Calculated properties

monoclinic β-Ga₂O₃ (C2/m) with 8.33% of the Ga atoms replaced by Mn (3.2×10²¹ cm⁻³), periodic array of neutral dopants, site beside 6 O, at the undoped r2SCAN lattice, second-lowest competing form, site symmetry m
functional: r²SCAN
remark: not checked against measurements
energy relative to the preferred form with site symmetry m: 0.57 eV
average distance from Mn to its nearest neighbors: 1.973 Å
minimum nearest-neighbour distance of Mn: 1.912 Å
d_max(Mn–NN): 2.037 Å
Mn off-center displacement: 0.06 Å
total magnetization per dopant atom: 2 μB